Computed values

2×1-reconstructed Si(001) with rebonded SB steps, otherwise Cl-terminated, reaction Br* + H* → HBr(g) (recombinative desorption) at two neighbouring rebonded atoms at a step's foot (Si-Br and Ge-H), 4.73 nm² cell by r2SCAN+rVV10 (remark: the saddle may be that of another motion) -> transition-state interatomic distance of the Br–H bond made in the reaction 1.43 Å, transition-state interatomic distance of the Ge–H bond broken in the reaction 3.70 Å, transition-state interatomic distance of the Si–Br bond broken in the reaction 2.64 Å, lower bound on the magnitude of the imaginary frequency at the transition state 257 cm^-1